Ag2SiSe3 (P2_1/c), (010) surface, 3.4 Å thick layer
functional: r²SCAN
surface energy: 0.26 J/m2

Nb2Co2In (P4/mbm), (100) surface, 3.5 Å thick layer
functional: r²SCAN
surface energy: 2.07 J/m2

CaAl4 (I4/mmm), (100) surface, 10.7 Å thick layer
functional: r²SCAN+D4
remark: doubtful: it includes the strain energy of another functional's geometry
surface energy: 0.94 J/m2

CoCrO4 (Cmcm), (110) surface, 8.9 Å thick layer
functional: GGA-PBEsol
remark: doubtful
surface energy: 1.51 J/m2

Ta2TiSiC4 (P3m1), (11-20) surface, 8.2 Å thick layer
functional: r²SCAN+SOC
remark: doubtful: it includes the strain energy of another functional's geometry
surface energy: 2.08 J/m2

NaMg2AlSe4 (I-42m), (100) surface, 12.6 Å thick layer
functional: SOGGA
remark: doubtful: it includes the strain energy of another functional's geometry
surface energy: 0.60 J/m2

KTlCl2 (R3m), (11-20) surface, 8.7 Å thick layer
functional: r²SCAN
surface energy: 0.20 J/m2

La2OSe2 (Cmc2_1), (100) surface, 4.2 Å thick layer
functional: HSE06
surface energy: 0.52 J/m2

SrCa2N2 (P-3m1), (11-20) surface, 11.8 Å thick layer
functional: r²SCAN+rVV10
surface energy: 1.24 J/m2

ScMo2Al4 (I4/mmm), (101) surface, 12.3 Å thick layer
functional: GGA-PBEsol
surface energy: 1.95 J/m2

NiAs-type NiPo, (10-10) surface, 10.8 Å thick layer
functional: PET-MAD-S 1.6 (machine-learned potential)
surface energy: 0.59 J/m2

PbSnS2 (P-3m1), (10-10) surface, 4.7 Å thick layer
functional: HSE06
remark: doubtful: it includes the strain energy of another functional's geometry
surface energy: 0.14 J/m2

PuOsB4 (Cmmm), (010) surface, 9.4 Å film
functional: HSE06
remark: not the ground state; doubtful: it includes the strain energy of another functional's geometry
surface energy: 2.75 J/m2

MoPd7 (I4/mmm), (100) surface, 5.8 Å thick layer
functional: HSE06
remark: doubtful: it includes the strain energy of another functional's geometry
surface energy: 1.79 J/m2

Fe5Ni7 (C2/m), (100) surface, 15.8 Å thick layer
functional: MACE-MPA-0 (machine-learned potential)
surface energy: 2.62 J/m2

Sc2GaTe (Cmcm), (110) surface, 8.0 Å film
functional: PET-OMat-S (machine-learned potential)
surface energy: 1.13 J/m2